First-principles data

When a free-standing 1.35 nm thick (100) film of Ir in Fm-3m (7 monolayers, 300 K, transport along [011]) is calculated with PBEsol + non-self-consistent spin-orbit coupling on rescaled r²SCAN geometries (remark: not checked against measurements), the ballistic electrical conductance per unit transverse length is 24.6 G₀/nm, the specific ballistic conductance G_b/A is 1.42 ×10¹⁵ S/m², the bulk-normalized ballistic conductance per area is 0.732 and the electrical conductivity normalized to the bulk value for the same constant relaxation time is 0.574.